gaseous SiH2(CO), name: carbonyldihydridosilicon
functional: PBE0-D3(BJ)//ωB97X-D3(BJ)
remark: not checked against measurements
ionization energy without geometry relaxation: 8.97 eV
ionization energy (adiabatic): 8.45 eV
electron affinity (adiabatic): 0.63 eV
vertical detachment energy of the anion: 1.44 eV

gaseous Zn(Me-amd), name: (N,N'-dimethylacetamidinato)zinc
functional: r2SCAN-D4//ωB97X-D3(BJ)
remark: not checked against measurements
ionization energy without geometry relaxation: 6.88 eV
ionization energy (adiabatic): 6.66 eV
vertical EA: 0.56 eV
EA (adiabatic, to the rearranged anion): 1.27 eV
VDE (rearranged anion): 2.37 eV